Q: What does DFT (r2SCAN) give for ordered Cd0.25Zn0.75O (I-42m, No. 121)?
A: The conduction-band effective mass is 0.13 m_e.

Task: estimate the DFT (r2SCAN) result for ordered Zn0.75Cd0.25S (Pm, No. 6).
Answer: conduction-band effective mass 0.19 m_e